Relaxed structures from a DFT study of N on As's site at the As core of the 90° Shockley partial in BAs (F-43m)

They can include metastable forms and reference structures, such as a clean host or a free molecule. Learned potentials proposed many of the starting structures, and made any amorphous part.

The defect in the dipole's cell (As287B288N, charge -3, net moment 1 μB), relaxed in r2SCAN:
576
Lattice="16.5858 -16.6472 0.0114 18.557 16.6472 -0.0169 0 0 13.5337" pbc="T T T"
As 17.334 -14.207 0.044
B 19.243 -13.493 0.036
As 13.279 -11.461 0.029
As 19.156 -11.42 0.023
B 15.232 -10.746 0.028
B 21.072 -10.693 0.013
As 9.279 -8.697 0.019
As 15.2 -8.663 0.019
As 21.045 -8.638 0.006
B 11.251 -7.974 0.007
B 17.158 -7.966 0.015
As 17.179 -5.889 0.011
B 7.257 -5.176 0.014
B 13.26 -5.178 0.01
B 19.142 -5.198 0.004
As 30.636 -3.204 0.029
As 7.191 -3.082 0.01
As 13.34 -3.089 0.01
As 19.227 -3.123 0.002
B 3.218 -2.432 0.038
B 15.354 -2.415 0.008
B 26.863 -2.225 0.003
N 26.868 -0.658 0.013
As 15.572 -0.339 0.022
B 17.559 0.349 0.005
As 17.791 2.423 0.005
As 29.985 2.352 0.042
As 6.492 2.493 0.012
As 12.06 2.56 0.022
B 19.781 3.112 0.001
B 31.93 3.107 0.032
B 13.996 3.185 0.005
As 25.839 5.119 -0.007
As 14.073 5.237 0.002
As 19.887 5.188 0.002
B 27.833 5.824 0.007
B 16.018 5.909 0.002
B 21.872 5.867 0.002
As 16.05 7.969 0.005
As 21.905 7.953 0.005
B 23.876 8.643 0.006
B 12.19 8.652 -0.006
B 17.993 8.662 0.005
As 12.18 10.691 -0.004
As 17.975 10.733 0.012
As 23.86 10.742 0.006
B 14.101 11.391 0.009
B 19.915 11.43 0.012
As 19.84 13.506 0.02
B 15.938 14.18 0.027
As 32.287 -0.385 0.082
As 3 -0.339 0.086
B 30.28 0.28 0.114
B 1.007 0.353 0.067
B 6.745 0.396 0.086
B 11.6 0.575 0.298
B 9.949 0.57 0.994
B 26.352 0.047 1.266
As 9.325 2.548 1.527
As 10.303 -3.009 1.593
As 24.304 -0.425 1.608
As 26.774 2.197 1.611
B 7.364 5.984 1.64
As 14.413 -14.223 1.736
B 16.336 -13.504 1.732
As 16.238 -11.431 1.719
As 22.043 -11.387 1.695
B 12.253 -10.795 1.717
B 18.173 -10.728 1.713
As 12.235 -8.683 1.705
As 18.139 -8.656 1.705
As 23.935 -8.628 1.671
B 8.289 -7.977 1.71
B 14.209 -7.973 1.711
B 20.08 -7.953 1.698
B 25.874 -7.971 1.683
As 14.228 -5.877 1.708
As 20.101 -5.89 1.694
As 25.875 -5.934 1.681
As 8.29 -5.848 1.7
B 27.8 -5.269 1.672
B 16.211 -5.193 1.705
B 22.048 -5.203 1.683
B 10.278 -5.13 1.653
As 27.797 -3.226 1.656
As 4.246 -3.107 1.73
As 16.296 -3.112 1.707
As 22.121 -3.142 1.682
B 29.713 -2.56 1.745
B 24.065 -2.48 1.666
B 6.201 -2.367 1.738
B 12.384 -2.354 1.683
B 18.287 -2.424 1.697
As 18.486 -0.351 1.697
B 20.489 0.333 1.676
B 33.247 0.339 1.74
B 14.69 0.367 1.723
As 14.896 2.445 1.699
As 20.743 2.403 1.686
As 3.644 2.457 1.72
B 28.875 2.954 1.699
B 16.859 3.128 1.697
B 22.781 3.063 1.681
B 5.519 3.202 1.695
B 11.175 3.316 1.682
As 28.829 5.093 1.701
As 16.962 5.2 1.694
As 22.856 5.153 1.689
As 11.201 5.321 1.687
B 24.86 5.817 1.697
B 13.139 5.949 1.69
B 18.926 5.89 1.694
As 24.877 7.938 1.698
As 13.155 7.988 1.69
As 18.964 7.966 1.697
B 15.089 8.664 1.697
B 20.925 8.658 1.697
As 15.072 10.718 1.704
As 20.91 10.742 1.703
B 16.995 11.421 1.705
B 22.865 11.45 1.702
As 16.922 13.489 1.714
B 18.834 14.199 1.711
As 18.627 16.291 1.724
As 12.725 -0.281 1.767
B 3.972 0.376 1.788
As 29.468 -0.539 1.878
As 6.038 -0.265 1.879
As 9.843 -0.235 3.031
As 27.124 -0.583 3.152
B 9.403 -2.3 3.294
B 8.348 3.287 3.25
As 8.33 5.312 3.31
As 17.335 -14.205 3.426
B 19.244 -13.488 3.42
As 13.287 -11.455 3.41
As 19.155 -11.42 3.405
B 15.238 -10.743 3.408
B 21.075 -10.708 3.394
As 9.278 -8.703 3.398
As 15.205 -8.662 3.401
As 21.045 -8.648 3.388
B 11.246 -7.965 3.39
B 17.162 -7.965 3.396
B 22.978 -7.952 3.37
As 17.185 -5.889 3.392
As 22.991 -5.904 3.374
As 11.255 -5.843 3.372
B 13.249 -5.163 3.4
B 19.146 -5.194 3.386
B 24.934 -5.245 3.371
B 7.308 -5.118 3.402
As 24.971 -3.201 3.364
As 30.651 -3.211 3.435
As 13.307 -3.065 3.407
As 19.236 -3.122 3.383
As 7.297 -2.978 3.4
B 26.918 -2.581 3.378
B 3.2 -2.435 3.416
B 15.337 -2.407 3.402
B 21.204 -2.437 3.374
As 21.431 -0.369 3.358
As 32.372 -0.373 3.444
As 2.975 -0.341 3.435
As 15.549 -0.331 3.438
B 23.435 0.27 3.355
B 0.998 0.354 3.426
B 11.786 0.4 3.442
B 17.555 0.351 3.404
As 23.741 2.328 3.381
As 17.794 2.425 3.388
As 29.995 2.357 3.4
As 12.023 2.489 3.37
As 6.47 2.563 3.401
B 25.84 2.901 3.372
B 13.972 3.15 3.386
B 19.788 3.112 3.378
B 31.936 3.116 3.401
As 25.857 5.063 3.381
As 14.06 5.218 3.381
As 19.892 5.19 3.382
B 27.839 5.813 3.391
B 16.01 5.896 3.386
B 21.88 5.87 3.379
B 10.249 5.987 3.369
As 10.25 8.015 3.373
As 16.045 7.961 3.388
As 21.914 7.962 3.385
B 12.189 8.672 3.375
B 17.989 8.656 3.39
B 23.892 8.661 3.386
As 12.179 10.715 3.374
As 17.971 10.728 3.396
As 23.887 10.775 3.388
B 14.109 11.389 3.405
B 19.909 11.426 3.395
As 19.831 13.502 3.401
B 15.954 14.183 3.413
B 30.426 0.293 3.459
B 6.925 0.566 3.703
B 8.569 0.562 4.408
As 9.188 2.53 4.928
As 10.289 -3.01 5.044
As 24.377 -0.48 5.035
B 7.37 5.968 5.027
As 14.401 -14.224 5.124
B 16.329 -13.507 5.118
As 16.234 -11.433 5.104
As 22.038 -11.381 5.093
B 12.276 -10.764 5.098
B 18.17 -10.731 5.098
As 12.249 -8.667 5.085
As 18.136 -8.66 5.089
As 23.938 -8.637 5.057
B 8.289 -7.985 5.09
B 14.217 -7.965 5.09
B 20.076 -7.961 5.08
B 25.873 -7.964 5.071
As 8.289 -5.858 5.089
As 14.236 -5.876 5.085
As 20.096 -5.898 5.076
As 25.874 -5.93 5.072
B 27.811 -5.281 5.087
B 16.217 -5.193 5.083
B 22.038 -5.215 5.067
B 10.272 -5.133 5.07
As 27.805 -3.251 5.092
As 22.119 -3.16 5.062
As 4.226 -3.126 5.098
As 16.306 -3.115 5.082
B 24.056 -2.497 5.059
B 29.68 -2.502 5.113
B 6.159 -2.371 5.092
B 18.294 -2.424 5.074
B 12.334 -2.348 5.121
As 18.504 -0.35 5.074
As 29.538 -0.406 5.138
B 20.491 0.337 5.05
B 27.534 0.259 5.065
B 33.272 0.341 5.138
B 3.847 0.371 5.141
B 14.572 0.375 5.142
As 26.979 2.288 5.076
As 14.88 2.446 5.087
As 20.738 2.407 5.065
As 3.638 2.463 5.103
B 16.855 3.123 5.077
B 22.763 3.076 5.058
B 28.948 3.053 5.095
B 5.521 3.22 5.098
B 11.126 3.188 5.056
As 28.875 5.144 5.084
As 11.173 5.25 5.056
As 16.96 5.198 5.078
As 22.851 5.158 5.068
B 24.856 5.812 5.066
B 13.117 5.918 5.069
B 18.926 5.886 5.075
As 24.877 7.933 5.071
As 13.141 7.972 5.07
As 18.963 7.962 5.08
B 15.084 8.648 5.081
B 20.923 8.651 5.079
As 15.071 10.702 5.089
As 20.905 10.734 5.084
B 16.994 11.419 5.09
B 22.858 11.437 5.081
As 16.928 13.491 5.103
B 18.843 14.199 5.101
As 18.657 16.295 5.12
As 5.799 -0.286 5.184
As 12.493 -0.256 5.241
As 8.675 -0.265 6.412
B 9.134 -2.331 6.669
As 21.394 -0.366 6.743
B 23.382 0.276 6.686
As 23.725 2.34 6.734
B 25.817 2.966 6.747
B 8.345 3.265 6.662
As 8.321 5.294 6.714
B 10.247 5.962 6.745
As 10.249 7.995 6.747
As 17.331 -14.207 6.815
B 19.241 -13.494 6.806
As 13.281 -11.455 6.796
As 19.153 -11.422 6.791
B 15.234 -10.743 6.796
B 21.068 -10.699 6.78
As 9.279 -8.701 6.784
As 15.201 -8.661 6.786
As 21.039 -8.646 6.773
B 11.251 -7.976 6.773
B 17.159 -7.965 6.782
B 22.973 -7.958 6.752
As 11.268 -5.865 6.754
As 17.18 -5.888 6.777
As 22.984 -5.913 6.756
B 24.923 -5.261 6.768
B 7.257 -5.179 6.781
B 13.26 -5.179 6.776
B 19.142 -5.197 6.769
As 24.955 -3.221 6.757
As 30.636 -3.202 6.799
As 7.19 -3.083 6.777
As 13.34 -3.09 6.775
As 19.23 -3.124 6.767
B 26.885 -2.598 6.794
B 3.218 -2.431 6.808
B 15.353 -2.415 6.772
B 21.197 -2.438 6.752
As 32.335 -0.373 6.821
As 15.573 -0.338 6.782
B 17.56 0.349 6.76
B 1.007 0.353 6.847
As 17.792 2.422 6.767
As 29.983 2.354 6.809
As 6.492 2.492 6.779
As 12.06 2.562 6.788
B 19.785 3.111 6.76
B 31.927 3.114 6.801
B 13.995 3.188 6.771
As 25.846 5.09 6.753
As 14.071 5.242 6.768
As 19.889 5.187 6.766
B 27.836 5.817 6.771
B 16.017 5.909 6.77
B 21.876 5.863 6.764
As 21.906 7.949 6.77
As 16.049 7.969 6.774
B 23.88 8.632 6.77
B 12.189 8.655 6.764
B 17.992 8.662 6.773
As 12.18 10.693 6.771
As 17.974 10.733 6.781
As 23.862 10.736 6.772
B 14.102 11.392 6.774
B 19.915 11.43 6.78
As 19.841 13.507 6.791
B 15.941 14.185 6.793
As 27.051 -0.598 6.893
As 2.999 -0.338 6.862
B 30.371 0.283 6.856
B 6.743 0.395 6.854
B 11.6 0.576 7.064
B 9.949 0.57 7.761
As 9.326 2.548 8.294
As 23.93 -8.64 8.438
B 10.278 -5.132 8.42
As 22.114 -3.145 8.447
As 10.302 -3.011 8.36
B 24.067 -2.489 8.448
B 12.384 -2.354 8.449
As 24.205 -0.405 8.418
B 20.446 0.335 8.436
B 22.77 3.068 8.444
B 11.175 3.316 8.449
B 7.361 5.977 8.408
As 14.398 -14.224 8.51
B 16.327 -13.507 8.503
As 16.233 -11.434 8.488
As 22.04 -11.392 8.462
B 12.248 -10.798 8.485
B 18.169 -10.732 8.481
As 12.232 -8.685 8.473
As 18.135 -8.659 8.472
B 8.289 -7.982 8.477
B 14.207 -7.975 8.478
B 20.076 -7.958 8.465
B 25.872 -7.99 8.453
As 25.87 -5.962 8.454
As 8.29 -5.851 8.467
As 14.227 -5.879 8.475
As 20.095 -5.893 8.461
B 27.799 -5.302 8.484
B 16.209 -5.195 8.471
B 22.043 -5.212 8.451
As 27.795 -3.279 8.496
As 4.246 -3.108 8.497
As 16.292 -3.114 8.471
B 29.69 -2.541 8.493
B 6.201 -2.368 8.506
B 18.28 -2.426 8.459
As 29.393 -0.513 8.487
As 18.462 -0.35 8.462
As 12.726 -0.281 8.532
B 26.181 0.258 8.536
B 33.219 0.338 8.522
B 14.691 0.368 8.486
As 26.731 2.276 8.487
As 14.896 2.446 8.463
As 20.732 2.404 8.451
As 3.642 2.455 8.489
B 28.861 2.95 8.486
B 16.86 3.127 8.461
B 5.517 3.199 8.463
As 28.822 5.09 8.471
As 16.962 5.2 8.46
As 22.853 5.153 8.455
As 11.201 5.322 8.454
B 24.861 5.798 8.466
B 18.926 5.889 8.458
B 13.138 5.952 8.46
As 24.879 7.928 8.463
As 13.152 7.993 8.464
As 18.964 7.965 8.463
B 15.087 8.667 8.465
B 20.925 8.657 8.462
As 15.067 10.722 8.473
As 20.91 10.741 8.47
B 16.991 11.425 8.474
B 22.866 11.448 8.467
As 16.916 13.493 8.483
B 18.829 14.199 8.482
As 18.61 16.29 8.505
As 6.036 -0.266 8.649
B 3.969 0.375 8.56
As 9.845 -0.235 9.797
B 8.349 3.286 10.018
B 22.968 -7.969 10.137
As 22.973 -5.928 10.142
As 11.254 -5.844 10.14
B 24.911 -5.294 10.139
As 24.932 -3.271 10.137
As 19.221 -3.128 10.147
B 21.182 -2.443 10.137
B 9.404 -2.3 10.061
As 21.348 -0.368 10.128
B 23.303 0.285 10.106
As 12.024 2.489 10.136
B 19.782 3.114 10.145
As 14.06 5.216 10.148
As 19.89 5.192 10.149
As 8.33 5.309 10.078
B 21.877 5.873 10.146
B 10.249 5.983 10.138
As 10.249 8.009 10.145
As 17.329 -14.208 10.195
B 19.239 -13.492 10.188
As 13.274 -11.466 10.179
As 19.15 -11.425 10.173
B 15.229 -10.751 10.177
B 21.07 -10.715 10.161
As 9.275 -8.705 10.169
As 15.199 -8.668 10.168
As 21.038 -8.658 10.155
B 11.244 -7.968 10.159
B 17.157 -7.97 10.164
As 17.178 -5.893 10.159
B 13.248 -5.165 10.167
B 19.139 -5.2 10.153
B 7.309 -5.118 10.168
As 30.63 -3.194 10.193
As 13.306 -3.066 10.174
As 7.298 -2.978 10.166
B 26.841 -2.591 10.181
B 3.198 -2.436 10.184
B 15.335 -2.408 10.169
As 32.275 -0.378 10.209
As 2.966 -0.343 10.208
As 15.542 -0.331 10.206
B 30.264 0.276 10.219
B 0.982 0.351 10.202
B 11.788 0.4 10.208
B 17.544 0.351 10.174
As 23.702 2.341 10.158
As 29.957 2.345 10.18
As 17.79 2.424 10.155
As 6.47 2.561 10.168
B 25.805 2.94 10.214
B 13.973 3.148 10.153
B 31.912 3.102 10.175
As 25.841 5.08 10.188
B 27.831 5.81 10.166
B 16.01 5.896 10.152
As 16.044 7.962 10.155
As 21.913 7.964 10.151
B 12.188 8.669 10.16
B 17.988 8.657 10.157
B 23.891 8.661 10.15
As 12.174 10.711 10.173
As 17.969 10.729 10.163
As 23.887 10.775 10.153
B 14.098 11.401 10.171
B 19.908 11.426 10.162
As 19.828 13.503 10.169
B 15.934 14.187 10.178
As 26.644 -0.586 10.392
B 6.927 0.565 10.47
B 8.571 0.561 11.174
As 24.25 -0.527 11.702
As 9.189 2.529 11.695
As 23.937 -8.637 11.825
B 20.072 -7.965 11.847
B 25.873 -7.966 11.843
As 20.088 -5.904 11.844
As 25.87 -5.933 11.845
B 22.029 -5.225 11.832
B 10.272 -5.132 11.837
As 22.087 -3.174 11.826
As 10.29 -3.009 11.811
B 24.018 -2.541 11.81
B 18.288 -2.426 11.843
B 20.461 0.34 11.83
As 20.724 2.411 11.839
B 16.854 3.123 11.846
B 22.744 3.086 11.834
B 11.127 3.186 11.824
As 11.174 5.248 11.825
As 16.96 5.198 11.845
As 22.844 5.168 11.84
B 24.844 5.842 11.847
B 13.119 5.912 11.839
B 18.925 5.886 11.843
B 7.37 5.968 11.795
As 24.87 7.949 11.844
As 13.144 7.963 11.841
As 18.963 7.962 11.846
B 15.083 8.65 11.847
B 20.923 8.652 11.846
As 20.905 10.735 11.849
B 22.858 11.437 11.847
As 14.39 -14.23 11.89
B 16.323 -13.514 11.884
As 16.229 -11.439 11.871
As 22.038 -11.382 11.86
B 12.263 -10.778 11.867
B 18.166 -10.736 11.865
As 12.242 -8.675 11.853
As 18.132 -8.664 11.857
B 8.287 -7.981 11.859
B 14.212 -7.971 11.858
As 8.289 -5.855 11.856
As 14.233 -5.88 11.853
B 16.214 -5.196 11.851
B 27.79 -5.247 11.881
As 27.77 -3.191 11.894
As 4.226 -3.126 11.863
As 16.302 -3.117 11.85
B 29.665 -2.504 11.883
B 6.159 -2.371 11.858
B 12.335 -2.348 11.888
As 18.486 -0.35 11.851
As 5.801 -0.286 11.949
B 33.204 0.334 11.905
B 3.849 0.371 11.906
B 14.571 0.374 11.912
As 26.94 2.225 11.941
As 14.88 2.444 11.855
As 3.639 2.462 11.868
B 28.917 3.019 11.88
B 5.522 3.219 11.864
As 28.855 5.125 11.858
As 15.068 10.708 11.854
B 16.991 11.422 11.856
As 16.919 13.495 11.865
B 18.835 14.199 11.866
As 18.622 16.29 11.889
As 29.41 -0.44 11.958
As 12.493 -0.256 12.009
B 27.366 0.06 12.3
As 8.676 -0.265 13.177
B 9.135 -2.33 13.436
B 8.345 3.266 13.429
B 22.981 -7.942 13.519
As 11.269 -5.864 13.521
As 22.997 -5.889 13.523
B 24.944 -5.216 13.528
As 24.983 -3.155 13.514
B 21.196 -2.441 13.522
As 21.412 -0.369 13.496
B 23.425 0.287 13.45
As 23.732 2.356 13.498
B 25.81 3.018 13.517
As 8.321 5.295 13.482
B 10.247 5.963 13.513
As 10.249 7.997 13.516
